Computed values

Compound; Symmetry; Functional; Remark; ΔH_mix relative to TiPd₃ (Pm3̄m) and TiCu₃ (Pm3̄m) [meV atom⁻¹]
Ti₂Cu₅Pd; No. 139; PET-OMat-S (machine-learned potential); doubtful: the cell and its end members may not have kept one structure; 10.26